| compound | space group | theory | K_0 [GPa] |
|---|---|---|---|
| Pd5Ge | C2/m | r2SCAN | 170 |
| CaTa6C3S6 | C2/m, No. 12 | r2SCAN | 97 |
| Sr2Pd6SiB | R-3m, No. 166 | r2SCAN | 113 |
| NiSbTe | Pmn21 | r2SCAN | 87 |
| BaAg2SnGe | I4mm, No. 107 | r2SCAN | 59 |
| Sc3Bi2Sb | Immm, No. 71 | r²SCAN+rVV10 | 68 |
| GaAlVF6 | P312, No. 149 | r²SCAN+U | 43 |
| Pd3Si | Pnma, No. 62 | r2SCAN | 175 |